Simulation summary

## ordered Mg0.4Cd0.2Hg0.4Te (C222)
HSE06 results
E_mix (ref. Mg2Cd3Te5 and Mg2Hg3Te5, both I-4m2): 1.390 meV per atom

## Al2Ga4AsSb5 (P3m1), Te-on-Sb substitution (site 3 of 5), 1 in every 20 substituted
LDA results
remark: doubtful: it includes the strain energy of another functional's geometry
ΔE_sub: 0.15 eV

## KNaTiF6 (P312), neutral F vacancy, 27-atom cell
HSE06 results
theoretical largest spacing between adjacent energy levels near the Fermi level: 5.360 eV
theoretical electronic gap between occupied and empty levels: 0.854 eV
total spin magnetic moment of the cell: 1 Bohr magnetons
largest on-site spin moment: 0.745 Bohr magnetons

## (100)-oriented Ga2Pt2Ba surface (P4/nmm), d_slab = 6.7 Å
HSE06 results
remark: doubtful: it includes the strain energy of another functional's geometry
surface energy per unit area: 0.73 J/m²

## VO3 (C2/m), P-on-O substitution (site 3 of 6), 8.33% P substitution
BEEF-vdW results
total spin magnetic moment of the cell: 3 Bohr magnetons
largest on-site spin moment: 1.225 Bohr magnetons

## Al8Ir2V (Immm)
MACE-MPA-0 (machine-learned potential) results
VRH shear modulus G: 87.46 GPa
E_Hill: 219.8 GPa
Poisson's ratio (Voigt–Reuss–Hill average): 0.257
longitudinal acoustic velocity (polycrystalline average): 6.362 km/s
transverse sound velocity vt of the polycrystalline aggregate: 3.639 km/s
Debye temperature (elastic): 489.4 K

## TiIr3 (P63/mmc), Mo substituting for Ti, 1 in 6
r²SCAN results
near-Fermi-level density of states (DOS, window half-width ≈ 0.4 eV): 0.661 states/eV per atom

## CuY2Mg2 (Ibam)
r²SCAN-L results
remark: doubtful: it includes the strain energy of another functional's geometry
formation energy: -0.11 eV per atom

## AuCa2AsO6 (C2/m)
PBEsol results
volume per atom: 12.3 A^3/atom

## Mn2SrBaO5 (P4/mmm), Ni-on-Mn substitution, 1 in every 8 substituted
N12 results
remark: not the ground state
near-Fermi-level density of states (DOS, window half-width ≈ 0.4 eV): 0.325 states/eV per atom
spin polarisation near the Fermi level: 1.77 %
total spin magnetic moment of the cell: 25.37 Bohr magnetons
largest on-site spin moment: 3.318 Bohr magnetons

## AlCoMn2 (F-43m), Pd-on-Co substitution, 1 in every 8 substituted
r²SCAN results
remark: doubtful: the run may have ended in a false, metastable or unconverged electronic or spin state
ΔE_sub: -0.72 eV

## (010)-oriented Pb3SSe2 surface (C2/c), d_slab = 19.2 Å
r²SCAN+rVV10 results
surface energy per unit area: 0.57 J/m²

## ordered InGaSe2.5Te0.5 (Cm), sheet, thickness of 2 layers
HISS results
remark: doubtful
E_vac − E_CBM: 6.01 eV

## ordered Al0.5In0.5B3N3P (C2)
rev-vdW-DF2 results
remark: doubtful
harmonic average of the effective mass of holes over crystal directions: 2.261 mₑ

## ZnCd5S3Te3 (Cm), Ga-on-Cd substitution (site 2 of 5), 1 in every 15 substituted
HSE06 results
theoretical largest spacing between adjacent energy levels near the Fermi level: 1.111 eV
theoretical electronic gap between occupied and empty levels: 0.000 eV

## MnBaCO3F2 (P63/m), neutral Ba-site vacancy, 48-atom supercell, elemental reference states
GAM results
remark: doubtful: it includes the strain energy of another functional's geometry
E_form: 7.32 eV

## rhombohedral Sb
r²SCAN+SOC results
near-Fermi-level density of states (DOS, window half-width ≈ 0.4 eV): 0.147 states/eV per atom

## RuPdGa2, (110) film, about 9 Å thick, with Sn for the outermost Ga
WC results
near-Fermi-level density of states (DOS, window half-width ≈ 0.2 eV): 0.444 states/eV per atom

## CuRb5Sb2 (R-3m)
PBEsol results
average electron effective mass: 0.18 mₑ

## HgRbF2Br (P21/m)
PBEsol results
volume per atom: 25.8 A^3/atom

## Al9Cu2Pt4 (P3m1), Ga-on-Al substitution (site 6 of 9), 1 in every 27 substituted
r²SCAN results
near-Fermi-level density of states (DOS, window half-width ≈ 0.4 eV): 0.185 states/eV per atom

## Sn2AuZr6 (P31m), neutral antisite Au on the Zr sublattice (13-fold site), 27-atom supercell, elemental reference states
PBEsol results
E_form: 1.15 eV

## Sn2Pb3SSe4 (I4/mmm), neutral antisite Pb on the Sn sublattice, 30-atom supercell, elemental reference states
SevenNet-0 (machine-learned potential) results
E_form: -0.28 eV

## GaNi2Ti (P4/mmm), neutral antisite Ga on the Ni sublattice, 32-atom supercell, elemental reference states
PBEsol results
E_form: 0.77 eV